Computed values

Task: estimate the DFT (PBEsol) result for Ca<sub>3</sub>Cu<sub>2</sub>O<sub>5</sub> (Immm, orthorhombic) (+1% biaxial strain parallel to (010)).
Answer: mean density of states in a window of roughly ±0.2 eV centred on E<sub>F</sub> 0.238 states/eV per atom, strain-induced change in total energy 1.423 meV per atom and average of the two in-plane principal stresses (tension taken as positive) 2.202 GPa

Task: estimate the r²SCAN+rVV10 result for ZrSi (Cmmm).
Answer: mean density of states in a window of roughly ±0.2 eV centred on E<sub>F</sub> 0.406 states/eV per atom and average v<sub>F</sub> 4.787 10⁵ m/s

Q: What does SCAN give for AuCu<sub>3</sub> (I4/mmm, tetragonal)?
A: The mean density of states in a window of roughly ±0.2 eV centred on E<sub>F</sub> is 0.277 states/eV per atom and the average v<sub>F</sub> is 10.56 10⁵ m/s.

Q: What does TM give for LaGa<sub>2</sub>Sb (P4/mmm, tetragonal)?
A: The mean density of states in a window of roughly ±0.2 eV centred on E<sub>F</sub> is 0.402 states/eV per atom.